DFT results

PBEsol on HSE06 geometries predicts that Fe on Ti's site in anatase TiO2 in I41/amd (charge -2, spin 2, about D2d symmetry, nucleus: Ti with 6 O at 1.83 to 2.00 Å, 3.75 Å from the atom with the most spin, mean of 4 alike) has a spin-up minus spin-down electron count in the atom's Voronoi cell of 0.009 electrons.
r²SCAN on HSE06 geometries gives a C_Si center in β-trisilicon tetranitride (charge +1, spin 1/2, about Cs symmetry, nucleus: Si with 4 N at 1.73 Å, 1.73 Å from the atom with the most spin) a spin-up minus spin-down electron count in the atom's Voronoi cell of 0.004 electrons.